Computed values

Formula, Space group, Case, Functional, κ_L along a [W/(m·K)], κ_L along b [W/(m·K)], LTC along the c-axis [W/(m·K)]
CrVAsO6, P42nm, at 600 K, r²SCAN+U, 10, 10, 13
2H-WTe2, P63/mmc, at 600 K, r²SCAN+rVV10, 13, 13, 1.1